At the HSE06 level, uranium oxytribromide (UOBr₃) [C2/m, monoclinic] shows a theoretical electronic band gap of 2.5 eV. At the r2SCAN level, KTP-type KSnO(AsO₄) shows a theoretical electronic band gap of 3.2 eV. At the r²SCAN+rVV10 level, Br2 Cl2 Zr1 [P2/c, monoclinic] shows a theoretical electronic band gap of 3.3 eV. At the r²SCAN+U level, weberite-type Ag₂NiCrF₇ shows a theoretical electronic band gap of 1.9 eV. At the GW (G0W0 from r²SCAN) level, K2ReH9 [P-62m] shows a theoretical electronic band gap of 7.9 eV. According to HSE06, Cl6 Cs2 Dy1 Na1 [Fm3̄m, cubic] (remark: 4f levels left out) has a theoretical electronic band gap of 6.6 eV. According to HSE06, Bi2 O11 Sr6 [P1, triclinic] has a theoretical electronic band gap of 3.1 eV. At the HSE06 level, Pr2GeBr2 [P-3m1] (remark: 4f levels left out) shows a theoretical electronic band gap of 0.4 eV. At the HSE06 level, Al2 O9 P2 Rb2 [P1̄, triclinic] shows a theoretical electronic band gap of 6.7 eV. According to HSE06, Gd4B4O11F2 [C2/c] has a theoretical electronic band gap of 7.1 eV. At the r²SCAN+rVV10 level, TaMo2Te2Se4 [P3m1] shows a theoretical electronic band gap of 0.0 eV. At the HSE06 level, Ca1 S3 Sn1 [R3̄, rhombohedral] shows a theoretical electronic band gap of 2.7 eV. In experiments on Ca1 S3 Sn1 (orthorhombic, Pnma), the band gap is 1.72 eV (film). At the r2SCAN level, As1 Pd6 Sn1 [P4/mmm, tetragonal] shows a theoretical electronic band gap of 0.0 eV. At the HSE06 level, I1 Rh1 Te1 [C2/m, monoclinic] shows a theoretical electronic band gap of 1.0 eV. According to r2SCAN, Ba1 Ga1 Sn1 Zn2 [I4mm, tetragonal] has a theoretical electronic band gap of 0.0 eV. At the HSE06 level, Mg1 Ni4 O8 Zn1 [C2/m, monoclinic] shows a theoretical electronic band gap of 1.9 eV. According to HSE06, Ag2 O11 Te4 [P1̄, triclinic] has a theoretical electronic band gap of 2.8 eV. According to r2SCAN, LiPrGe [P-62m] (remark: 4f levels left out) has a theoretical electronic band gap of 0.0 eV. At the HSE06 level, Rb2Mo3O9(SeO3) [P63] shows a theoretical electronic band gap of 3.8 eV. According to r2SCAN, Al2 Ga1 V1 [I4̄m2, tetragonal] has a theoretical electronic band gap of 0.0 eV. At the HSE06 level, In3Si23 [Pm-3n] shows a theoretical electronic band gap of 0.0 eV. At the HSE06 level, UCl₃·6H₂O [P2/c, monoclinic] shows a theoretical electronic band gap of 2.8 eV. According to HSE06, Fe5 O8 [C2/m, monoclinic] has a theoretical electronic band gap of 1.5 eV. According to r2SCAN, Ba2 Cu1 S6 Ta1 [P3̄m1, trigonal] has a theoretical electronic band gap of 0.0 eV.